Computed values

formula	symmetry	case	functional	result	experimental value
SrMn$_{2}$O(PO$_{4}$)$_{2}$	C2	-	r2SCAN+U	formation energy -2.55 eV/atom	-
Mg2GeO4	Fd-3m	no spin	DFT (r2SCAN)	formation energy -2.57 eV/atom	-
LiPrTe	P4/nmm	-	DFT (r2SCAN)	density 5.95 g/cm³; energy above competing phases 61 meV/atom; states at Fermi level 0.49 per eV per atom	-
BaMnV$_{2}$O$_{8}$	C2/c	-	r2SCAN+U	shear modulus 33 GPa; Young's modulus 84 GPa	-
eulytine (Bi$_{4}$Si$_{3}$O$_{12}$)	-	-	DFT (r2SCAN)	density 6.74 g/cm³; energy above competing phases -24 meV/atom; cohesive energy 5.19 eV/atom	density 6.8 g/cm³ (single crystal)
SrAgGe$_{2}$	Pnma	(001) surface	DFT (r2SCAN)	work function 3.54 eV	-
Ca2TaMoO6	P21/m	-	hybrid DFT (HSE06)	computed least direct gap 2.29 eV; computed band gap with spin-orbit coupling 2.12 eV	-
LaCrTeO$_{6}$	P$\bar{3}$1c	-	Boltzmann equation in the hybrid HSE06	share of the lattice thermal conductivity that is tunnelling between modes at 300 K by the Boltzmann equation in HSE06 3.41 %; mean width of the phonons, as a share of their frequency, in HSE06 at 300 K 0.9 %	-